Within DFT-r2SCAN, InCs3Sb2 (space group C2/m) is found to have a calculated E_gap of 1.0 eV.